Computed values

Q: What does HSE06-D3(BJ)//r²SCAN+rVV10 give for a neutral C atom on As's site in clean GaAs(001)-c(4×4)β, strained by +3.0% in its plane (1.35 nm² cell) (remark: r2SCAN+rVV10 missed its lab check; may include the trapping of the dopant's carrier)?
A: The segregation energy E(L1) − E(L8) is -0.27 eV, the segregation energy from the eighth atomic layer to the second atomic layer (a fourfold site next to two anions) (negative if favourable) is -0.46 eV, the segregation energy from the eighth atomic layer to the second atomic layer (a threefold site next to one anion) (negative if favourable) is -0.33 eV and the segregation energy E(L6) − E(L8) is 0.00 eV.

Q: What does DD-PBE0 on HSE06 geometries give for the complex formed by lanthanum on the hafnium site and tantalum on the hafnium site in monoclinic HfO2 in P21/c (charge +1, spin 1/2, about C1 symmetry, nucleus: Hf with 7 O at 2.00 to 2.42 Å, 2.09 Å from the atom with the most spin) (remark: the isotropic part lacks core polarization)?
A: The Hf-177 isotropic HFCC is -23.9 MHz and the dipolar ¹⁷⁷Hf hyperfine coupling constant T (A∥ = a_iso + 2T) is -1.01 MHz.

Q: What does CCSD(T)//ωB97X-D3(BJ) give for P(CF3)⁻ formation through loss of neutral CF3 in DEA to gaseous P(CF3)2 (remark: not checked against measurements)?
A: The E_th (thermochemical, 0 K) is 0.93 eV.

Task: estimate the r²SCAN-D4//ωB97X-D3(BJ) result for the gas-phase abstraction WH2Cp2 + CF3 → WHCp2 + CHF3 (remark: the same calculation in ωB97M-V missed its lab check on activation energies; strong spin-orbit coupling is left out).
Answer: activation enthalpy at 298 K relative to the separated reactants on the doublet surface -16.1 kJ/mol

Task: estimate the HSE06 result for an interstitial N2 molecule in amorphous Ga-Zn oxide (Ga:Zn = 1:1) (Fermi level at the conduction band minimum, against N2 gas) (remark: a learned potential made the glass; not checked against measurements; without dispersion).
Answer: s.d. of the q = 0 defect formation energy (DFE) among sites next to voids 0.30 eV

Task: estimate the optB86b-vdW on r²SCAN geometries result for Cd impurity in ScAl3 in Pm-3m (chemical-potential range limited by precipitation of the pure elements or by vacancies forming spontaneously, without other compounds as competing phases) (remark: the same calculation in r2SCAN missed its lab check).
Answer: Q (V_Al mechanism, equilibrium, Al-rich, from the most stable site) 2.38 eV and equilibrium activation energy for diffusion by the Al vacancy mechanism, relative to its most stable site (Sc-rich limit) 1.74 eV

Task: estimate the HSE06 ΔSCF on r²SCAN+rVV10 geometries result for a C atom (bonded to 3 H and N; one of 6 alike) of intact adsorbed ZrCp(NMe2)3 on dried a-SiO2 with strained, exposed Si atoms and 1.4 free OH groups per nm² (adsorbed at an areal density of 0.69/nm²) (remark: not checked against measurements; one small patch, and a learned potential made the glass; the surface is metastable, as it has a lower form; partly dissociated, with a bond stretched by over 18%; at best metastable, as a reacted form is lower).
Answer: C 1s BE shift vs. C bonded to 3 H and N in ZrCp(NMe2)3(g) 0.94 eV

Task: estimate the LAK on r²SCAN geometries result for an O atom (bonded to 3 In and 1 Ga; 2.55 Å from the defect) at interstitial H (charge +1; as a hydroxyl; nearest metals Ga at 2.4 Å, Zn at 2.4 Å, Zn at 2.6 Å, In at 2.6 Å and In at 2.7 Å) in amorphous InGaZnO_x (In/Ga/Zn molar ratio 3/2/1) (remark: such values missed their lab check; a learned potential made the glass; the sign means little, as η is near 1).
Answer: ¹⁷O quadrupole coupling constant (C_Q) 3.32 MHz

Task: estimate the r²SCAN result for a Ga atom (bonded to 4 O; 3.20 Å from the defect) at interstitial H (charge -1; as a hydroxyl; nearest metals In at 2.7 Å, In at 2.8 Å, In at 2.8 Å, In at 3.0 Å and In at 3.0 Å) in amorphous InGaZnO_x (In/Ga/Zn molar ratio 10/1/1) (remark: such values missed their lab check; a learned potential made the glass; metals trap two of the electrons, and in HSE06 such forms are almost never as stable as charge +1; includes a lasting rearrangement of the glass; the sign means little, as η is near 1).
Answer: ⁷¹Ga quadrupole coupling C_Q (eQV_zz/h) -14.9 MHz and quadrupolar asymmetry 0.98

Task: estimate the PBEsol on HSE06 geometries result for the complex formed by vanadium on the silicon site and interstitial hydrogen in 4H-SiC (4H polytype, charge -1, spin 1/2, on the hexagonal site of Si, about Cs symmetry, nucleus: Si with 4 C at 1.84 to 1.89 Å, 3.13 Å from the atom with the most spin, mean of 2 alike) (remark: a mean over unlike nuclei or directions).
Answer: Voronoi atomic spin population ρ 0.008 electrons

Task: estimate the transition-state theory on HSE06-D3(BJ)//r²SCAN+rVV10 with a CCSD(T) cluster correction result for the reaction SnCl2(g) + H* → SnHCl2* (insertion in a surface bond) at a surface Ge atom on hydrogen-covered germanium (001) 2×1 surface (A = 2.56 nm² per surface cell) (remark: not checked against measurements; a lower path may exist).
Answer: log10(rate/s⁻¹) per free site from the gas at 1 Torr, 300 °C -5.8, log10(rate/s⁻¹) per free site from the gas at 1 Torr, 400 °C -4.7, log10(rate/s⁻¹) per free site from the gas at 1 Torr, 500 °C -3.9, lg(k/s⁻¹), adsorbed state → TS, at 300 °C -0.8, lg(k/s⁻¹), adsorbed state → TS, at 400 °C 1.3 and lg(k/s⁻¹), adsorbed state → TS, at 500 °C 2.8

Task: estimate the r²SCAN+rVV10 result for the band of the Si-H stretch of SiH3 bonded to Si (the lower in wavenumber of 2 such; one mode per cell) at the reacting site after the step Si2H6(g) → Si2H5* + H* (at the two atoms of one dimer (bare Si and bare Si)) on clean Si0.25Ge0.75(001)-2×1 (2.5 nm² cell) (remark: not checked against measurements; the product may have lower forms).
Answer: integrated IR absorption intensity per cell, polarised along the surface normal 48 km/mol

Task: estimate the HSE06 result for interstitial C near the interface of Al2O3 on 4H-SiC(0001) (0.7 Å into the amorphous Al2O3 from interface 1, the Si face, (0001), of 4H-SiC against Al2O3, bonded to 1 C + 3 Si at charge +2, bonded to 4 Si at charge -2) (remark: one site in one model; includes a wider rearrangement of the stack; the defect moves or rebonds away from this site; not converged with the cell's size; its depth differs with its charge; this method missed its lab check).
Answer: effective U for charge state 0 1.00 eV

Task: estimate the r²SCAN result for Ag on Bi's site in Aurivillius-phase SrBi2Ta2O9 in Cmc21 (remark: the spin is unsure).
Answer: number of unpaired electrons (q = +3) 1, number of unpaired electrons (q = +2) 0.0, number of unpaired electrons (q = 0) 0.0, number of unpaired electrons (q = -2) 0.0 and local magnetic moment on the Ag atom in charge state +3, within its PAW sphere 0.01 Bohr magnetons

Task: estimate the DD-PBE0 on HSE06 geometries result for the complex formed by lithium on the gallium site and silicon on the gallium site in GaN (charge +1, spin 1, about C1 symmetry, nucleus: Ga with 4 N at 1.93 to 1.95 Å, 1.95 Å from the atom with the most spin) (remark: the isotropic part lacks core polarization).
Answer: isotropic hf interaction constant a of ⁶⁹Ga -47.8 MHz and ⁶⁹Ga anisotropic hyperfine parameter b (A∥ = a + 2b) -0.77 MHz

Task: estimate the HSE06-D3(BJ)//r²SCAN+rVV10 with a ωB97M-V cluster correction result for the reaction N-SiH2(NEt2)* + NH3 + NH3 → N-SiH2(NH2)* + HNEt2 + NH3 (co-reactant's ligand exchange; following N-H* + SiH2(NEt2)2 → N-SiH2(NEt2)* + HNEt2; the grafted Si is bonded to one NH of the surface) on β-Si3N4(0001) with NH2 at 6.0 × 10¹⁴ cm⁻² and NH at 6.0 × 10¹⁴ cm⁻² (in-plane supercell area of 1.50 nm²) (remark: not checked against measurements).
Answer: E_ads of both molecules co-adsorbed before reaction, negative when bound -0.67 eV, energy of reaction ΔE_r (reactants and products both separated) 0.15 eV, net energy change for adsorption plus surface reaction, starting from separated reactants and excluding product desorption -0.61 eV and ΔE_des of both gas products 0.76 eV